Calculations on FeRhAs4 (P2/m, No. 10) with r2SCAN yield a crystal density of 7.77 g/cm^3, a formation energy with respect to competing phases of 31 meV per atom, an atomization energy per atom of 3.93 eV per atom and a DOS(E_F) of 0.28 per eV per atom.